First-principles data

| Compound | Symmetry | Method | Result |
|---|---|---|---|
| ScMg2In3 | P-1 | r2SCAN meta-GGA | mean net atomic charge of Sc from Bader analysis 1.33 e; mean net atomic charge of Mg from Bader analysis 1.26 e; mean net atomic charge of In from Bader analysis -1.28 e |
| Hf6Fe5Cu | Immm | r2SCAN meta-GGA | mean net atomic charge of Hf from Bader analysis 1.28 e; mean net atomic charge of Fe from Bader analysis -1.32 e; mean net atomic charge of Cu from Bader analysis -1.10 e |
| CrMn2Pt | P4/mmm | r2SCAN meta-GGA | mean net atomic charge of Cr from Bader analysis 0.59 e; mean net atomic charge of Mn from Bader analysis 0.53 e; mean net atomic charge of Pt from Bader analysis -1.64 e |
| C14H12FNO2 | Pc | r²SCAN+rVV10 | mean net atomic charge of C from Bader analysis 0.21 e; mean net atomic charge of H from Bader analysis 0.12 e; mean net atomic charge of O from Bader analysis -1.19 e; mean net atomic charge of N from Bader analysis -1.34 e; mean net atomic charge of F from Bader analysis -0.70 e |